Calculated properties

1. pristine cobalt (0001) substrate, W atom (in F5W; bonded to 5 F, and to Co of the surface) of the adsorbed product of the step WF6 → WF5* + F*, coverage 1.19 per nm²: r²SCAN+rVV10 (remark: the product may have lower forms) shortest bond length W-F 1.85 Å, longest bond length W-F 2.01 Å, bond length W-Co (to the surface) 2.24 Å, height above the adsorbate-free surface's top heavy atom 2.1 Å
2. (0001)-oriented hexagonal La2O3 with a hydroxylated surface carrying 10.0 OH sites per nm², W atom (in F5W; bonded to 5 F, and to 2 O of the surface) of the adsorbed product of the step O-H* + WF6 → O-WF5* + HF, coverage 0.83 per nm²: r²SCAN+rVV10 (remark: one of several forms of this termination; the surface is metastable, as it has a lower form; the product may have lower forms) shortest bond length W-F 1.87 Å, longest bond length W-F 2.13 Å, shortest bond length W-O (to the surface) 1.80 Å, longest bond length W-O (to the surface) 1.84 Å, height above the adsorbate-free surface's top heavy atom 0.9 Å